r2SCAN predicts that rhombohedral ordered Ga₀.₆₂₅Al₀.₃₇₅As in R3m, rhombohedral has a density of 4.681 g/cm³, a mean distance to the nearest neighbour of 2.455 Å, a lattice constant a of 4.012 Å, a lattice constant c of 78.57 Å and a mean distance from the As site to its 4 nearest neighbours of 2.456 Å.
r2SCAN+D3(BJ) predicts that face-centered cubic argon (pressurized to 6 GPa) has a density of 2.739 g/cm³. In the lab, Ar (fcc, Fm-3m) at ambient pressure shows a density of 1.771 g/cm³ (0 K).
PBEsol predicts that rhombohedral Mn₂CrGaO₆ in R3, rhombohedral has a density of 5.601 g/cm³, a mean distance to the nearest neighbour of 1.943 Å, a lattice constant a of 4.962 Å, a lattice constant c of 13.66 Å and a mean distance from the Mn site to its 6 nearest neighbours of 2.000 Å.
r2SCAN+D3(BJ) gives triclinic C₄H₄AlI₃N₂ in P1̄, triclinic a density of 2.970 g/cm³, a mean distance to the nearest neighbour of 1.489 Å, a lattice constant a of 7.196 Å, a lattice constant b of 9.357 Å, a lattice constant c of 9.435 Å and a mean distance from the Al site to its first shell of neighbours of 1.972 Å.
r2SCAN gives YIr2Zn3 in P6/mmm a density of 11.12 g/cm³, a mean distance to the nearest neighbour of 2.656 Å, a lattice constant a of 5.264 Å, a lattice constant c of 4.167 Å and a mean distance from the Ir site to its 6 nearest neighbours of 2.579 Å.
r2SCAN+rVV10 predicts that Sn2SbTe2Se in Pm has a density of 6.044 g/cm³, a mean distance to the nearest neighbour of 2.784 Å, a lattice constant a of 8.665 Å, a lattice constant b of 4.044 Å, a lattice constant c of 10.88 Å and a β of the conventional cell of 91.72 °.
r2SCAN predicts that rhombohedral Nb₂V₃Mo₂ in R3̄m, rhombohedral has a density of 8.255 g/cm³, a mean distance to the nearest neighbour of 2.597 Å, a lattice constant a of 4.464 Å, a lattice constant c of 18.55 Å and a mean distance from the Nb site to its 14 nearest neighbours of 2.892 Å.
r2SCAN predicts that TaNbCo3Ni3 in Amm2 has a density of 10.87 g/cm³, a mean distance to the nearest neighbour of 2.490 Å, a lattice constant a of 4.191 Å, a lattice constant b of 5.108 Å, a lattice constant c of 8.949 Å and a mean distance from the Nb site to its 12 nearest neighbours of 2.585 Å.
r2SCAN gives triclinic SnSc₂Se₂Te₂ in P1, triclinic a density of 5.173 g/cm³, a mean distance to the nearest neighbour of 2.764 Å, a lattice constant a of 6.972 Å, a lattice constant b of 7.075 Å and a lattice constant c of 8.515 Å.
PBEsol gives tetragonal Fe₅Ga₂Pb in I4/mmm, tetragonal a density of 9.992 g/cm³, a mean distance to the nearest neighbour of 2.486 Å, a lattice constant a of 4.318 Å, a lattice constant c of 11.16 Å and a mean distance from the Pb site to its 8 nearest neighbours of 2.650 Å.
r2SCAN gives Au2Cu2O3 in I41/amd a density of 10.09 g/cm³, a mean distance to the nearest neighbour of 1.978 Å, a lattice constant a of 5.971 Å, a lattice constant c of 10.51 Å and a mean distance from the Au site to its 2 nearest neighbours of 2.027 Å.
r2SCAN gives tetragonal LaAu₂Hg₂ in I4/mmm, tetragonal a density of 12.96 g/cm³, a mean distance to the nearest neighbour of 2.890 Å, a lattice constant a of 4.258 Å, a lattice constant c of 13.20 Å and a mean distance from the Hg site to its 8 nearest neighbours of 2.952 Å.
r2SCAN predicts that cubic Nb₆MnIn in Pm3̄, cubic has a density of 8.664 g/cm³, a mean distance to the nearest neighbour of 2.580 Å, a lattice constant a of 5.185 Å and a mean distance from the In site to its 12 nearest neighbours of 2.925 Å.
PBEsol gives triclinic Fe₃Co₆Ni₂Pd₄ in P1, triclinic a density of 9.925 g/cm³, a mean distance to the nearest neighbour of 2.498 Å, a lattice constant a of 4.443 Å, a lattice constant b of 4.446 Å and a lattice constant c of 10.51 Å.
HSE06 gives monoclinic MgIn₂SnAs₄ in C2, monoclinic a density of 4.994 g/cm³ and a mean distance to the nearest neighbour of 2.613 Å.
r2SCAN+rVV10 predicts that monoclinic MoTiTe₄ in P2/m, monoclinic (remark: doubtful: a missing or small moment may come from starting with too little spin, or none) has a density of 6.856 g/cm³, a mean distance to the nearest neighbour of 2.748 Å, a lattice constant a of 6.329 Å, a lattice constant b of 3.658 Å, a lattice constant c of 6.845 Å and a β of the conventional cell of 90.30 °.
HSE06 gives cubic Tl₂AgRhCl₆ in Fm3̄m, cubic a density of 5.412 g/cm³, a mean distance to the nearest neighbour of 2.623 Å, a lattice constant a of 10.07 Å and a mean distance from the Tl site to its 12 nearest neighbours of 3.565 Å.
r2SCAN gives Cu4AgAl5 in P4/mmm (-2.4% uniaxial strain along [110]) a density of 6.023 g/cm³ and a mean distance to the nearest neighbour of 2.597 Å.
r2SCAN gives orthorhombic ordered Sn₀.₅Ge₀.₅AlP₂ in Amm2, orthorhombic (Amm2-ordered, unlike-pair fraction 100%) a density of 3.608 g/cm³, a mean distance to the nearest neighbour of 2.392 Å, a lattice constant a of 7.764 Å, a lattice constant b of 9.061 Å and a lattice constant c of 9.661 Å.
r2SCAN gives monoclinic ordered Cs₀.₅Li₀.₅O in C2/c, monoclinic a density of 3.584 g/cm³, a mean distance to the nearest neighbour of 1.989 Å, a lattice constant a of 7.177 Å, a lattice constant b of 8.567 Å, a lattice constant c of 5.984 Å and a β of the conventional cell of 120.1 °.
r2SCAN gives hexagonal MoRh₃Co₂ in P6̄m2, hexagonal a density of 10.85 g/cm³, a mean distance to the nearest neighbour of 2.599 Å, a lattice constant a of 2.704 Å, a lattice constant c of 12.63 Å and a mean distance from the Rh site to its 12 nearest neighbours of 2.662 Å.
r2SCAN+rVV10 gives TiSnS2Se2 in C2/m a density of 4.707 g/cm³, a mean distance to the nearest neighbour of 2.513 Å, a lattice constant a of 13.57 Å, a lattice constant b of 3.585 Å, a lattice constant c of 6.378 Å and a β of the conventional cell of 118.0 °.
HSE06 predicts that BeMnO2 in I-42d (remark: not the ground state) has a density of 4.146 g/cm³, a mean distance to the nearest neighbour of 1.767 Å, a lattice constant a of 4.437 Å, a lattice constant c of 7.808 Å and a mean distance from the Mn site to its 4 nearest neighbours of 2.067 Å.
r2SCAN gives orthorhombic La₄SiSbS₂ in Imma, orthorhombic a density of 5.480 g/cm³, a mean distance to the nearest neighbour of 3.043 Å, a lattice constant a of 8.711 Å, a lattice constant b of 12.32 Å, a lattice constant c of 8.690 Å and a mean distance from the S site to its 6 nearest neighbours of 3.043 Å.